Computed values

Formula; System; Functional; Remark; Result
melt-quenched amorphous InGaZnO₄ (quench rate 3 K/ps); "In atom (with a share of the trapped electrons; neighbours O at 2.13, 2.16, 2.20 and 2.32 Å; nearest metal Ga at 3.11 Å; 1.41 Å from the defect) at an O vacancy (charge 0; the missing O was bonded to 3 In and 1 Zn; nearest metals In at 1.4 Å, In at 2.0 Å, In at 2.7 Å, Zn at 2.7 Å and Ga at 3.1 Å)"; HSE06 on r2SCAN geometries; "such values missed their lab check, which had only other elements; a learned potential made the glass; it may ionize in a larger cell"; "quadrupole coupling C_Q of ¹¹⁵In 187 MHz; field-gradient asymmetry η 0.63"
amorphous 10:1:1 indium-gallium-zinc oxide; "In atom (bonded to 5 O; 3.83 Å from the defect) at an O vacancy holding two H (charge 0; as two H on metals; the missing O was bonded to 3 In; nearest metals In at 1.7 Å, In at 2.3 Å, In at 2.3 Å, In at 3.1 Å and In at 3.6 Å)"; DFT-r2SCAN; "such values missed their lab check, which had only other elements; a learned potential made the glass"; "quadrupole coupling C_Q of ¹¹⁵In -281 MHz; field-gradient asymmetry η 0.38"
amorphous In-Ga oxide (In:Ga = 3:1); "In atom (bonded to 6 O; 3.88 Å from the defect) at an O vacancy (charge 0; the missing O was bonded to 2 In and 1 Ga; nearest metals Ga at 1.6 Å, In at 2.0 Å, In at 2.2 Å, Ga at 3.0 Å and In at 3.5 Å)"; HSE06 on r2SCAN geometries; "such values missed their lab check, which had only other elements; a learned potential made the glass"; quadrupole coupling C_Q of ¹¹⁵In -107 MHz
am-In₂O₃; In atom (bonded to 6 O at 2.12 to 2.28 Å), defect-free, quenched sample 4; DFT-r2SCAN; "such values missed their lab check, which had only other elements; a learned potential made the glass"; "quadrupole coupling C_Q of ¹¹⁵In -142 MHz; field-gradient asymmetry η 0.28"